Compound  Symmetry  Theory  Remark  Energy of mixing from Ge3Si2C and Sn3Si2C in the Cm structure [meV/atom]
Sn2GeSi2C  Cm  PBEsol  doubtful: the cell and its end members may not have kept one structure  80.76
monoclinic C1 Ge2 Si2 Sn1  Cm  r2SCAN  doubtful: the cell and its end members may not have kept one structure  31.04